Computed values

Within DFT-PBEsol, polar orthorhombic (Pca21) HfO2 with Sc on 6.25% of the cation sites and F on 3.12% of the anion sites (stress-free, one quasi-random Hf30Sc2O62F2 cell, uniform polarization reversal with oxygen crossing the cation planes, through Pbcm) (remark: the same calculation in r2SCAN+rVV10 missed its lab check; real films switch at far lower fields) is found to have an intrinsic coercive field from the maximum slope of the switching path, forward of 17.2 MV/cm and a homogeneous-switching coercive field from the path's steepest slope, backward of 17.2 MV/cm. Mn-substituted polar orthorhombic ZrO2 with Mn on 3.12% of cation sites and 1.56% of the O sites vacant to compensate it (zero pressure, single Zr31MnO63 SQS realization, uniform (no nucleation or domain walls) switching through the tetragonal phase) was studied in DFT-PBEsol (remark: the same calculation in r2SCAN+rVV10 missed its lab check; real films switch at far lower fields), where its intrinsic coercive field from the maximum slope of the switching path, forward equals 8.8 MV/cm and its homogeneous-switching coercive field from the path's steepest slope, backward equals 7.1 MV/cm. Within DFT-r2SCAN, Pca21-phase ZrO2 with tin on 3.12% of its cation sites and charge-uncompensated vacancies on 1.56% of its O sites (σ = 0, Zr31SnO63 SQS (one configuration), homogeneous P reversal through Pbcm, O anions traversing the metal planes) (remark: the same calculation in r2SCAN+rVV10 missed its lab check; real films switch at far lower fields) is found to have an intrinsic coercive field from the maximum slope of the switching path, forward of 13.5 MV/cm and a homogeneous-switching coercive field from the path's steepest slope, backward of 13.5 MV/cm. Hf0.5Zr0.5O2:Ti (Pca2₁, Ti on 18.8% of cation sites) (σ = 0, Hf13Zr13Ti6O64 SQS (one configuration), homogeneous P reversal through Pbcm, O anions traversing the metal planes) was studied in r2SCAN+rVV10 (remark: this method missed its lab check; real films switch at far lower fields), where its intrinsic coercive field from the maximum slope of the switching path, forward equals 12.4 MV/cm and its homogeneous-switching coercive field from the path's steepest slope, backward equals 12.6 MV/cm.